With rev-vdW-DF2, we obtain for the reaction Mo(cyclo[CCHCHCHCH])* → Mo* + cyclo[CCHCHCHCH]* on Si-terminated hexagonal MoSi2(10-11) (remark: DFT didn't follow the whole path) a transition-state Mo–C bond length for the bond being broken of 2.20 Å, a ν_imag of the transition state (magnitude, slab frozen) of 56 cm-1, a Bader charge on the adsorbate in the transition state (net) of -0.63 e and a zero-point energy contribution to the forward activation barrier of -0.06 eV.
With rev-vdW-DF2, we obtain for reaction of adsorbed Mo(acac)2 with adsorbed O to Mo(acac)* + CH3C(O)2CHC(CH3)O* on Mo(111) (acac: acetylacetonate) a transition-state Mo–C bond length for the bond being broken of 3.27 Å, a dTS(C-O), forming bond of 1.98 Å, a ν_imag of the transition state (magnitude, slab frozen) of 145 cm-1, a Bader charge on the adsorbate in the transition state (net) of -3.03 e and a zero-point energy contribution to the forward activation barrier of 0.02 eV.